Simulation summary

Q: What does r²SCAN with a full core hole give for an O atom (neighbours Ga at 1.87 Å (which has 5 O), Ga at 1.95 Å (6 O), Ga at 2.06 Å (6 O), Ga at 2.09 Å (5 O)) in amorphous In-Ga mixed oxide with a molar In-to-Ga ratio of 1:5 (defect-free, quenched sample 2, 1 eV broadening, energy scale calibrated to ZnO's measured peak) (remark: not checked against measurements; a learned potential made the glass)?
A: The peak absorption cross section at the oxygen K edge (1st peak out of 2) is 1.20 Mb and the oxygen K-edge photoabsorption cross section at peak 2 of 2 is 0.98 Mb.

Q: What does r²SCAN give for an In atom (bonded to 5 O; to 6 O without the defect; 2.43 Å from the defect) at interstitial H (charge +1; as a hydroxyl; nearest metals In at 2.4 Å, In at 2.4 Å, Ga at 2.4 Å, Zn at 2.6 Å and Zn at 3.2 Å) in amorphous In-Ga-Zn-O (In:Ga:Zn = 3:1:2) (remark: not checked against measurements; a learned potential made the glass; without the cell's charged background, about 0.2 eV higher per unit of positive charge; with the core hole its sign may differ)?
A: The In 1s binding energy shift in the initial-state approximation, relative to the In mean in the pristine film is -0.12 eV and the In 1s binding energy shift without final-state effects, relative to the same atom in the absence of the defect is 0.31 eV.

Q: What does r²SCAN on r²SCAN+rVV10 geometries give for the reaction Si-O + CH3OH → Si-OCH3 + H-O of one molecule with one Si-O bond in a-Si2N2O (at one 1.63 Å bond picked for a low transition state, with the attacked Si bonded to 3 O and 1 N, and the leaving O to 2 Si at an angle of 122° to the bond) (remark: not checked against measurements; a learned potential made the glass)?
A: The initial-state energy (molecule next to the bond) referenced to the free gas and the bare glass is -0.18 eV.

Q: What does r²SCAN give for a Ge dangling bond (backed by three Ge) with added OH near the HfO2/Ge(001) interface (0.6 Å into the Ge from interface 2, the lower (001) face of Ge against HfO2) (remark: one site in one model; one charge is only metastable; a lower structure may be missing; the passivant also bonds to other atoms; a nearby site is lower; a lower state of another sort isn't counted; its depth differs with its charge; the same calculation in HSE06 missed its lab check)?
A: The defect level (0/-1) above EV of germanium is 1.36 eV.

Q: What does HISS give for F on N's site with added H near the interface of Al2O3 on GaN(0001) (6.2 Å into the GaN from interface 1, the Ga face, (0001), of GaN against Al2O3) (remark: one site in one model; not checked against measurements)?
A: The binding energy with respect to atomic H (positive = exothermic binding), q = +1 → +1 is 2.74 eV, the H binding energy Eb (free-atom reference, EF at the GaN VBM, positive = bound) is 2.81 eV, the H binding energy relative to the gas-phase atom (positive when bound, EF midway between the VBM and CBM of GaN) is 1.45 eV and the energy cost of removing the bound H as a free atom with EF at the conduction band edge of GaN is 1.53 eV.

Task: estimate the ωB97X-V result for the pre-reaction complex of the gas-phase ligand exchange WH3(O)Cl + AlH3 → WH4(O) + AlH2Cl (singlet).
Answer: interatomic distance R(W-Cl) for the bond cleaved during the reaction 2.27 Å, Mayer bond index of the W-Cl bond that the reaction cleaves 1.16, interatomic distance R(Al-H) for the bond cleaved during the reaction 1.75 Å, Mayer bond index of the Al-H bond that the reaction cleaves 0.51, W-H internuclear distance for the bond formed in going from reactants to products 1.97 Å and MBO of the W–H bond that forms in the reaction 0.39

Q: What does r²SCAN ΔSCF on r²SCAN+rVV10 geometries give for a C atom (bonded to 3 H and C; 2.4 Å above the adsorbate-free surface's top heavy atom; one of 2 alike) of intact adsorbed AlEt3 on bare (10-10) face of AlN (coverage 1.08 per nm²) (remark: not checked against measurements; partly dissociated, with a bond stretched by over 18%; at best metastable, as a reacted form is lower)?
A: The EB(C 1s) − EB(C 1s of C bonded to 3 H and C in gaseous AlEt3) is -0.49 eV, the ground-state (initial-state) contribution to the C 1s CLS relative to C bonded to 3 H and C in gas-phase AlEt3 is 1.11 eV and the screening contribution to the C 1s CLS with respect to C bonded to 3 H and C in AlEt3(g) is -1.60 eV.

Task: estimate the HSE06 result for H interstitial near the interface of SiO2 on both c-plane faces of 4H-SiC (model no. 3) (2.4 Å into the amorphous SiO2 from interface 2, the C face, (000-1), of 4H-SiC against SiO2, bonded to 1 O at charge +1, bonded to 1 O at charge -1) (remark: one site in one model; includes a wider rearrangement of the stack; its rebonding leaves an atom further out short of a bond; involves a charge that breaks a bond of the interface's own; the H stays a proton, with its electrons on the stack's own atoms; its depth differs with its charge; this method missed its lab check).
Answer: defect effective U parameter centered on charge state 0 0.89 eV